Calculated properties

beta-Si$_3$N$_4$, nitrogen interstitial, net spin 0 μB at charge -1 and 1 μB at charge -2, in a metastable form at charge -1 by HISS (remark: one charge is never the lowest (negative U); from an extrapolated curve; such values missed their lab check) -> Franck–Condon shift d$_{FC}$ in charge state -2, from the geometry of charge state -1 4.64 eV, mean number of phonons emitted (Huang–Rhys factor) on relaxing in charge state -2 from the charge -1 geometry 73
β-Ga$_2$O$_3$, arsenic-for-oxygen substitution, on the O site with 3 Ga neighbours at a mean 1.91 Å, net spin 0 μB at charge +3 and 1 μB at charge +2, in a metastable form at charge +3 by r²SCAN (remark: it has rearranged away from the named sites; one charge is never the lowest (negative U); such values missed their lab check) -> Franck–Condon shift d$_{FC}$ in charge state +3, from the geometry of charge state +2 1.71 eV, mean number of phonons emitted (Huang–Rhys factor) on relaxing in charge state +3 from the charge +2 geometry 37, effective vibrational energy ħΩ of the charge +3 state along the +3/+2 configuration coordinate 42 meV, effective vibrational energy ħΩ of the charge +2 state along the +3/+2 configuration coordinate 27 meV
alpha-quartz SiO$_2$, gallium-for-silicon substitution, net spin 1 μB at charge 0 and 0 μB at charge -1 by HISS (remark: such values missed their lab check) -> Franck–Condon shift d$_{FC}$ in charge state 0, from the geometry of charge state -1 1.42 eV, mean number of phonons emitted (Huang–Rhys factor) on relaxing in charge state 0 from the charge -1 geometry 35, effective vibrational energy ħΩ of the charge 0 state along the 0/-1 configuration coordinate 34 meV, Franck–Condon shift d$_{FC}$ in charge state -1, from the geometry of charge state 0 1.84 eV, mean number of phonons emitted (Huang–Rhys factor) on relaxing in charge state -1 from the charge 0 geometry 36, effective vibrational energy ħΩ of the charge -1 state along the 0/-1 configuration coordinate 45 meV
4H-SiC, boron in an interstitial position, net spin 1 μB at charge +2 and 0 μB at charge +1 by HISS (remark: such values missed their lab check) -> Franck–Condon shift d$_{FC}$ in charge state +2, from the geometry of charge state +1 0.67 eV, mean number of phonons emitted (Huang–Rhys factor) on relaxing in charge state +2 from the charge +1 geometry 9.9, effective vibrational energy ħΩ of the charge +2 state along the +2/+1 configuration coordinate 64 meV, Franck–Condon shift d$_{FC}$ in charge state +1, from the geometry of charge state +2 0.53 eV, mean number of phonons emitted (Huang–Rhys factor) on relaxing in charge state +1 from the charge +2 geometry 7.2, effective vibrational energy ħΩ of the charge +1 state along the +2/+1 configuration coordinate 69 meV
hexagonal La2O3 (P-3m1), vacancy of O, on the O site with 4 La neighbours at a mean 2.39 Å, net spin 1 μB at charge -1 and 2 μB at charge -2, in a metastable form at charge -1 by HISS (remark: one charge is never the lowest (negative U); the spin is unsure; such values missed their lab check) -> Franck–Condon shift d$_{FC}$ in charge state -1, from the geometry of charge state -2 0.82 eV, mean number of phonons emitted (Huang–Rhys factor) on relaxing in charge state -1 from the charge -2 geometry 25, effective vibrational energy ħΩ of the charge -1 state along the -1/-2 configuration coordinate 26 meV, Franck–Condon shift d$_{FC}$ in charge state -2, from the geometry of charge state -1 0.77 eV, mean number of phonons emitted (Huang–Rhys factor) on relaxing in charge state -2 from the charge -1 geometry 24, effective vibrational energy ħΩ of the charge -2 state along the -1/-2 configuration coordinate 23 meV
bixbyite In$_2$O$_3$ (Ia-3), bismuth-for-indium substitution, on the In site with 6 O neighbours at a mean 2.19 Å, net spin 1 μB at charge +1 and 0 μB at charge 0 by HISS (remark: such values missed their lab check) -> Franck–Condon shift d$_{FC}$ in charge state +1, from the geometry of charge state 0 0.90 eV, mean number of phonons emitted (Huang–Rhys factor) on relaxing in charge state +1 from the charge 0 geometry 16, effective vibrational energy ħΩ of the charge +1 state along the +1/0 configuration coordinate 51 meV, Franck–Condon shift d$_{FC}$ in charge state 0, from the geometry of charge state +1 0.93 eV, mean number of phonons emitted (Huang–Rhys factor) on relaxing in charge state 0 from the charge +1 geometry 17, effective vibrational energy ħΩ of the charge 0 state along the +1/0 configuration coordinate 51 meV
diamond cubic Si (Fd-3m), Al on Si's site next to Au on Si's site, net spin 1 μB at charge -1 and 0 μB at charge -2 by HSE (remark: such values missed their lab check) -> Franck–Condon shift d$_{FC}$ in charge state -1, from the geometry of charge state -2 0.14 eV, mean number of phonons emitted (Huang–Rhys factor) on relaxing in charge state -1 from the charge -2 geometry 9.1, effective vibrational energy ħΩ of the charge -1 state along the -1/-2 configuration coordinate 15 meV, Franck–Condon shift d$_{FC}$ in charge state -2, from the geometry of charge state -1 0.14 eV, mean number of phonons emitted (Huang–Rhys factor) on relaxing in charge state -2 from the charge -1 geometry 9.1, effective vibrational energy ħΩ of the charge -2 state along the -1/-2 configuration coordinate 15 meV
wurtzite GaN (P63mc), Ag on Ga's site, net spin 3 μB at charge +1 and 2 μB at charge 0 by HISS (remark: such values missed their lab check) -> Franck–Condon shift d$_{FC}$ in charge state +1, from the geometry of charge state 0 0.40 eV, mean number of phonons emitted (Huang–Rhys factor) on relaxing in charge state +1 from the charge 0 geometry 9.3, effective vibrational energy ħΩ of the charge +1 state along the +1/0 configuration coordinate 34 meV, Franck–Condon shift d$_{FC}$ in charge state 0, from the geometry of charge state +1 0.42 eV, mean number of phonons emitted (Huang–Rhys factor) on relaxing in charge state 0 from the charge +1 geometry 9.3, effective vibrational energy ħΩ of the charge 0 state along the +1/0 configuration coordinate 36 meV
alpha-Al$_2$O$_3$, oxygen interstitial, net spin 1 μB at charge -1 and 0 μB at charge -2 by r²SCAN (remark: one charge is never the lowest (negative U); such values missed their lab check) -> Franck–Condon shift d$_{FC}$ in charge state -1, from the geometry of charge state -2 2.36 eV, mean number of phonons emitted (Huang–Rhys factor) on relaxing in charge state -1 from the charge -2 geometry 48, effective vibrational energy ħΩ of the charge -1 state along the -1/-2 configuration coordinate 45 meV, Franck–Condon shift d$_{FC}$ in charge state -2, from the geometry of charge state -1 2.87 eV, mean number of phonons emitted (Huang–Rhys factor) on relaxing in charge state -2 from the charge -1 geometry 53, effective vibrational energy ħΩ of the charge -2 state along the -1/-2 configuration coordinate 50 meV
Ge-I, substitutional selenium, net spin 1 μB at charge +1 and 0 μB at charge 0 by DD-r2SCAN (remark: such values missed their lab check) -> Franck–Condon shift d$_{FC}$ in charge state +1, from the geometry of charge state 0 0.01 eV, mean number of phonons emitted (Huang–Rhys factor) on relaxing in charge state +1 from the charge 0 geometry 0.45, effective vibrational energy ħΩ of the charge +1 state along the +1/0 configuration coordinate 21 meV, Franck–Condon shift d$_{FC}$ in charge state 0, from the geometry of charge state +1 0.01 eV, mean number of phonons emitted (Huang–Rhys factor) on relaxing in charge state 0 from the charge +1 geometry 0.43, effective vibrational energy ħΩ of the charge 0 state along the +1/0 configuration coordinate 21 meV
monoclinic HfO$_2$, mercury-for-hafnium substitution, net spin 1 μB at charge -3 and 0 μB at charge -4, in a metastable form at charge -4 by r²SCAN (remark: one charge is never the lowest (negative U); from an extrapolated curve; such values missed their lab check) -> Franck–Condon shift d$_{FC}$ in charge state -4, from the geometry of charge state -3 1.55 eV
InGaZnO$_4$ (P2/m), cobalt-for-gallium substitution, with its cations ordered, net spin 3 μB at charge +1 and 4 μB at charge 0 by HISS (remark: the spin is unsure; a lower electronic state was found; such values missed their lab check) -> Franck–Condon shift d$_{FC}$ in charge state +1, from the geometry of charge state 0 0.88 eV, mean number of phonons emitted (Huang–Rhys factor) on relaxing in charge state +1 from the charge 0 geometry 19, effective vibrational energy ħΩ of the charge +1 state along the +1/0 configuration coordinate 41 meV, Franck–Condon shift d$_{FC}$ in charge state 0, from the geometry of charge state +1 1.15 eV, mean number of phonons emitted (Huang–Rhys factor) on relaxing in charge state 0 from the charge +1 geometry 25, effective vibrational energy ħΩ of the charge 0 state along the +1/0 configuration coordinate 43 meV